{"formula": "NaLiBe2P2", "sg": "P-3m1, #164", "xc": "MS1", "E_f [eV/atom]": -0.61}
{"formula": "Fe2Ga3", "sg": "P-3m1, #164", "xc": "HSE06 hybrid DFT", "remark": "doubtful: it includes the strain energy of another functional's geometry", "E_f [eV/atom]": -0.07}
{"formula": "In3GaSb4", "sg": "Pm-3m, #221", "xc": "DFT (PBEsol)", "E_f [eV/atom]": 0.03}
{"formula": "La3CuSiSe7", "sg": "P63, #173", "xc": "DFT (PBEsol)", "E_f [eV/atom]": -1.47}
{"formula": "TiTa2W8", "sg": "C2/m, #12", "xc": "r²SCAN+SOC", "E_f [eV/atom]": -0.07}
{"formula": "RbMgCrF6", "sg": "P312", "xc": "HSE06 hybrid DFT", "E_f [eV/atom]": -3.28}
{"formula": "Au5CuSn6", "sg": "P-31m, #162", "xc": "HSE06 hybrid DFT", "remark": "doubtful: it includes the strain energy of another functional's geometry", "E_f [eV/atom]": -0.11}
{"formula": "MgAgCl3", "sg": "P-31m, #162", "xc": "DFT-LDA", "remark": "doubtful: it includes the strain energy of another functional's geometry", "E_f [eV/atom]": -1.47}